HfZrTi2O8 (Pm, No. 6) (uniaxially strained by -1% along [001]) was studied in GGA-PBE, where its calculated band gap equals 3.4 eV.